GLLB-SC run on GeSiN2O (P21), +2.4% biaxial strain in the (001) plane finished: effective mass of electrons = 0.43 m_0
PBE run on In5AlP4As2 (Cm, #8), at the lattice parameters of Ga5AlP4As2 finished: computed bandgap energy = 1.08 eV
PBEsol run on Y3Cu2 (P63/m, #176), +2% isotropic strain within the (11-20) plane finished: density of states N(E) averaged over approximately EF ± 0.2 eV = 1.124 states/eV per atom, strain energy = 3.113 meV atom⁻¹, average in-plane stress (tensile positive) = 1.225 GPa
PBEsol run on BiSbS3, nanosheet finished: computed bandgap energy = 0.76 eV
RPBE run on MnFeCo3Pd3 (P4mm, #99), +1.6% isotropic strain within the (001) plane finished: total magnetic moment per atom = 1.61 μB/atom
PBE run on Ru3Co5Si8 (Cm, #8) finished: crystallographic density Dx = 6.842 g cm⁻³, average nearest-neighbour interatomic distance = 2.336 angstrom, a = 12.38 angstrom, length of lattice vector b = 5.839 angstrom, cell length c = 5.523 angstrom, β (conventional cell) = 90.20 deg
LDA run on Pb3ZrTi2O9 (Pmm2), +3% biaxial strain in the (010) plane (remark: doubtful) finished: effective mass of electrons = 1.06 m_0
SevenNet-0 (machine-learned potential) run on Pb2Ti2P3F3 (Pmmm) finished: bulk modulus K = 89 GPa
PBEsol run on LaAlInN3 (P3m1, #156) finished: directional harmonic mean hole mass ⟨1/mh*⟩⁻¹ = 0.657 m_0, shear modulus (VRH average) = 43.11 GPa, Hill Young's modulus EH = 118.9 GPa, C11 = 220.1 GPa, C12 = 147.9 GPa
rigid-ion Morse (force field) run on SnTi2O6 (C2), +1.5% biaxial strain in the (001) plane (remark: doubtful: this method may have relaxed the cell to another structure than the given one) finished: volume = 20.9 Å^3/atom
r2SCAN run on face-centered cubic Ru finished: density of states N(E) averaged over approximately EF ± 0.2 eV = 1.036 states/eV per atom, avg. Fermi velocity vF = 7.106 10⁵ m/s, shear modulus (VRH average) = 201.8 GPa, Hill Young's modulus EH = 504.1 GPa, C11 = 511.8 GPa, C12 = 245.9 GPa [experimental value: Ru (P63/mmc): shear modulus 172.6 GPa, Young's modulus 422 GPa (annealed)]
SevenNet-0 (machine-learned potential) run on ScCuFe2S4 (P4/mmm, #123) finished: volume = 16.0 Å^3/atom
PBE run on SnSiGe2 (R3m) finished: a = 4.173 angstrom, cell length c = 20.53 angstrom, crystallographic density Dx = 4.699 g cm⁻³, average nearest-neighbour interatomic distance = 2.490 angstrom
PBE run on In2Al2BN5 (R3m, #160) finished: computed smallest valence-to-conduction band gap at the same k-point = 0.356 eV
PBE run on CrMoC2 (R-3m), -1% biaxial strain in the (0001) plane finished: density of states N(E) averaged over approximately EF ± 0.2 eV = 0.528 states/eV per atom, avg. Fermi velocity vF = 3.595 10⁵ m/s, near-EF spin polarization = 32.68 %, maximum spin magnetic moment on a single atom = 1.823 μB, strain energy = 3.013 meV atom⁻¹, average in-plane stress (tensile positive) = -4.961 GPa
PBEsol run on BaSnTi2O6 (Pmm2, #25) finished: ΔEf = -2.80 eV per atom